Calculations on Cu5InTe4 [P1, no. 1] with DFT (r2SCAN) yield a magnetic moment of 0.00 μB per atom. With r2SCAN+rVV10, we obtain for Zn3NiTe5 [P2_1, no. 4] a density of 6.24 g/cm³, an energy above competing phases of 64 meV/atom, a cohesive energy of 2.87 eV/atom and a states at Fermi level of 0.22 per eV per atom. Calculations on NaAuHfO3 [Imma, no. 74] with DFT (r2SCAN) yield a magnetic moment of 0.00 μB per atom. Calculations on GeVO3 [R-3, no. 148] with r2SCAN+U yield a shear modulus of 105 GPa and a Young's modulus of 270 GPa. With DFT (r2SCAN), we obtain for TiIn2Sn [I4/mmm, no. 139] a density of 7.71 g/cm³, an energy above competing phases of 159 meV/atom, a cohesive energy of 3.24 eV/atom and a states at Fermi level of 0.56 per eV per atom. Calculations on Co3C2 [Pnma, no. 62] with DFT (r2SCAN) yield a formation energy of 0.41 eV per atom. With DFT (r2SCAN), we obtain for aluminum fluoride [Pnma, no. 62] an electronic permittivity by r2SCAN of 2.07. Calculations on Co3Cd4Sn3 [Im-3m, no. 229] with DFT (r2SCAN) yield a formation energy of 0.22 eV per atom.